Tris(dimethylamino)silane adsorbed on a full inhibitor layer of aniline (bound by aniline → C6H6N* + ½ H2; 2.0 per nm²), less one molecule per cell, on W (110), bare (cell footprint 1.48 nm², gas pressure set to 10 Pa) was studied in transition-state theory on r2SCAN+rVV10 (remark: not checked against measurements; with estimated vibrations), where its log10 of the equilibrium fractional coverage of the molecular (non-dissociated) precursor state at 250 °C, ignoring its reactions equals -0.4.
Within transition-state theory on ωB97M-V//r2SCAN+rVV10, bis(ethylcyclopentadienyl)ruthenium adsorbed on a full inhibitor layer of acetic acid (bound by AcOH + OH* → C2H3O2* + H2O; 3.9 per nm²), less one molecule per cell, on amorphous Ta₂O₅ surface bearing 4.7 OH groups per nm² (cell footprint 1.27 nm², gas pressure set to 10 Pa) (remark: not checked against measurements; one patch of a glass that a learned potential made; the slab has a lower form; with estimated vibrations) is found to have a log10 of the equilibrium fractional coverage of the molecular (non-dissociated) precursor state at 250 °C, ignoring its reactions of -0.3.
MoOCl4 adsorbed on a full inhibitor layer of ethanol (bound by EtOH + OH* → C2H5O* + H2O; 5.4 per nm²), less one molecule per cell, on amorphous Al2O3 with 7.2 OH per nm² (1.11 nm² cell, gas at 10 Pa) was studied in transition-state theory on HSE06-D3(BJ)//r2SCAN+rVV10 (remark: not checked against measurements; one patch of a glass that a learned potential made; the slab has a lower form; with estimated vibrations), where its log10 of the equilibrium fractional coverage of the molecular (non-dissociated) precursor state at 400 °C, ignoring its reactions equals -7.8.
Methoxo(methyl)bis(methylcyclopentadienyl)hafnium adsorbed on a full inhibitor layer of butanethiol (bound by BuSH + OH* → C4H9S* + H2O; 3.3 per nm²), less one molecule per cell, on amorphous HfO₂ surface bearing 6.7 OH groups per nm² (cell footprint 1.19 nm², gas pressure set to 10 Pa) was studied in transition-state theory on HSE06-D3(BJ)//r2SCAN+rVV10 (remark: not checked against measurements; one patch of a glass that a learned potential made; with estimated vibrations), where its log10 of the equilibrium fractional coverage of the molecular (non-dissociated) precursor state at 250 °C, ignoring its reactions equals -6.1.
Within transition-state theory on ωB97M-V//r2SCAN+rVV10, bis(ethylcyclopentadienyl)ruthenium adsorbed on a full inhibitor layer of acetic acid (bound by AcOH + OH* → C2H3O2* + H2O; 3.4 per nm²) on amorphous SiO₂ surface bearing 4.1 OH groups per nm² (cell footprint 1.45 nm², gas pressure set to 10 Pa) (remark: not checked against measurements; one patch of a glass that a learned potential made; the slab has a lower form; with estimated vibrations) is found to have a log10 of the equilibrium fractional coverage of the molecular (non-dissociated) precursor state at 250 °C, ignoring its reactions of -6.3.
Tetrakis(dimethylamido)titanium adsorbed on amorphous TiO₂ surface bearing 4.1 OH groups per nm² (cell footprint 1.46 nm², gas pressure set to 10 Pa) was studied in transition-state theory on r2SCAN+rVV10 (remark: not checked against measurements; one patch of a glass that a learned potential made), where its log10 of the equilibrium fractional coverage of the molecular (non-dissociated) precursor state at 250 °C, ignoring its reactions equals -3.1.
MoO2Cl2 adsorbed on a full inhibitor layer of ethanol (bound by EtOH → C2H5O* + ½ H2; 5.9 per nm²), less one molecule per cell, on Mo (110), bare (cell footprint 1.54 nm², gas pressure set to 10 Pa) was studied in transition-state theory on rev-vdW-DF2//r2SCAN+rVV10 (remark: not checked against measurements; the reference layer relaxed to a lower form; with estimated vibrations), where its log10 of the equilibrium fractional coverage of the molecular (non-dissociated) precursor state at 400 °C, ignoring its reactions equals 0.0.
Tricarbonyl(trimethylenemethane)ruthenium adsorbed on a full inhibitor layer of butanethiol (bound by BuSH + OH* → C4H9S* + H2O; 5.2 per nm²), less one molecule per cell, on amorphous InGaZnO4 with 6.9 OH per nm² (1.16 nm² cell, gas at 10 Pa) was studied in transition-state theory on HSE06-D3(BJ)//r2SCAN+rVV10 (remark: not checked against measurements; one patch of a glass that a learned potential made; the slab has a lower form; with estimated vibrations), where its log10 of the equilibrium fractional coverage of the molecular (non-dissociated) precursor state at 250 °C, ignoring its reactions equals -9.8.
Bis(cyclopentadienyl)dimethylhafnium adsorbed on a full inhibitor layer of acetylacetone (enol) (bound by Hacac + NH2* → C5H7O2* + NH3; 3.4 per nm²) on amorphous Si3N4 with 4.3 NH2 and 4.3 NH per nm² (1.16 nm² cell, gas at 10 Pa) was studied in transition-state theory on HSE06-D3(BJ)//r2SCAN+rVV10 (remark: not checked against measurements; one patch of a glass that a learned potential made; the slab has a lower form; with estimated vibrations), where its log10 of the equilibrium fractional coverage of the molecular (non-dissociated) precursor state at 250 °C, ignoring its reactions equals -7.4.
MoO2Cl2 adsorbed on a full inhibitor layer of pyridine (bound by pyridine → C5H4N* + ½ H2; 4.5 per nm²) on bare TiN(100) surface (cell footprint 1.78 nm², gas pressure set to 10 Pa) was studied in transition-state theory on rev-vdW-DF2//r2SCAN+rVV10 (remark: not checked against measurements; the adsorbed precursor is ionized, so this holds only at about one per cell; with estimated vibrations), where its log10 of the equilibrium fractional coverage of the molecular (non-dissociated) precursor state at 400 °C, ignoring its reactions equals -6.5.
RuO4 adsorbed on a full inhibitor layer of pivalic acid (bound by tBuCOOH → C5H9O2* + ½ H2; 3.4 per nm²), less one molecule per cell, on Cu (111), bare (cell footprint 1.48 nm², gas pressure set to 10 Pa) was studied in transition-state theory on r2SCAN+rVV10 (remark: not checked against measurements; the inhibitors move aside, over an unknown barrier; with estimated vibrations), where its log10 of the equilibrium fractional coverage of the molecular (non-dissociated) precursor state at 250 °C, ignoring its reactions equals 0.0.
Within transition-state theory on optB88-vdW//r2SCAN+rVV10, isopropanol adsorbed on Ru (0001), bare (cell footprint 1.01 nm², gas pressure set to 10 Pa) (remark: not checked against measurements) is found to have a log10 of the equilibrium fractional coverage of the molecular (non-dissociated) precursor state at 250 °C, ignoring its reactions of -3.8.